Simulation summary

At the r²SCAN+rVV10 level, AsN9 (R-3) (on the lattice of SbN9) shows a harmonic mean of the directional hole effective masses of 2.404 m₀.